Computed values

4H-SiC, doped with 10^17 cm⁻³ Al, grown at 1600 °C with anion share 1 / VASP (PBEsol with hybrid band edges) (remark: in holes, at the solubility limit) / log10 doping limit (cm⁻³): 17.01